HSE06 predicts that the oxygen–hydrogen complex (O_{i}–H_{i}) in diamond cubic silicon (charge 0, spin 1/2, about Cs symmetry, nucleus: Si with 1 H at 1.56 Å, 1 O at 1.62 Å and 2 Si at 2.30 Å, 3.02 Å from the atom with the most spin) (remark: this charge is never the stable one; probably depends on the cell's size; the isotropic part lacks core polarization) has an isotropic hyperfine constant a(²⁹Si) of -89.8 MHz and an axial component b of the ²⁹Si hyperfine tensor (A∥ = a + 2b) of -12.4 MHz.